With LAK on r2SCAN geometries, we obtain for an O vacancy (charge +1; the missing O was bonded to 3 Ga; nearest metals Ga at 1.8 Å, Ga at 1.8 Å, Ga at 2.1 Å, Ga at 3.6 Å and Ga at 3.7 Å) in amorphous In-Ga oxide (In:Ga = 1:5) (remark: not checked against measurements; a learned potential made the glass; this form is never the stable one in HSE06) a standard deviation of the complete electron paramagnetic resonance line shape from hyperfine coupling to indium, gallium and hydrogen nuclei of 101.2 mT, a residual In, Ga and H hyperfine-induced ESR width without the dominant nucleus (SD of the full spectrum about its centre) of 10.6 mT and a spin participation number divided by the number of atoms in the cell (N ≈ 180) of 0.034.